Simulation summary

Sr4NiPd3Se8 (C2/m) by DFT-r2SCAN -> mixing energy relative to SrPdSe2 and SrNiSe2 in the Cmcm structure 2.433 meV per atom
Ta4NbW11 (P-4m2) by PET-MAD-S 1.6 (machine-learned potential) -> Voigt–Reuss–Hill shear modulus 99.28 GPa, E_Hill 256.3 GPa, single-crystal elastic constant C11 338.8 GPa, single-crystal elastic constant C12 131.8 GPa, single-crystal elastic constant C13 142.5 GPa, single-crystal elastic constant C33 325.9 GPa
SrMg4Ga2 (Cmmm, No. 65), (100)-oriented surface, 6.8 Å film by DFT-r2SCAN -> E_surf 0.94 J m-2
Ti4TaFe5 (P4/mmm) by DFT-PBEsol -> atomic volume 12.7 Å^3/atom
W4AlSe8 (F-43m, No. 216), (001)-oriented surface, 5.1 Å film by DFT-r2SCAN -> E_surf 0.37 J m-2
α′-Ag3In (Pm-3m), Pd substituting for In, 1 in 8 by DFT-r2SCAN -> DOS within ~0.4 eV of EF 0.281 states/eV per atom
HfB2 (P-3m1) by r2SCAN+D3(BJ)-ATM -> DOS within ~0.4 eV of EF 0.085 states/eV per atom
TiV2WSi2 (Pm, No. 6) by PET-OMAD-S (machine-learned potential) -> Voigt–Reuss–Hill shear modulus 52.87 GPa, E_Hill 144.2 GPa, Poisson's ratio (Voigt–Reuss–Hill average) 0.364, aggregate compressional wave velocity VP 5.615 km s⁻¹, isotropic aggregate VS 2.598 km s⁻¹, Debye characteristic temperature from elastic data 363.5 K